According to HSE, CaSiP2O8 in C2/m has an average nearest-neighbor distance at the 6-coordinate Si site of 1.769 angstrom.
According to r²SCAN, Mg2Si2GeO8 in C2 has an average nearest-neighbor distance at the 6-coordinate Si site of 1.792 angstrom.
At the r²SCAN level, Cd2SiO4 in C2/m shows an average nearest-neighbor distance at the 6-coordinate Si site of 1.846 angstrom.
At the r²SCAN level, Y5Si2O12 in C2/m shows an average nearest-neighbor distance at the 6-coordinate Si site of 1.812 angstrom.
At the r²SCAN level, SiSn3O8 in C2/m shows an average nearest-neighbor distance at the 6-coordinate Si site of 1.829 angstrom.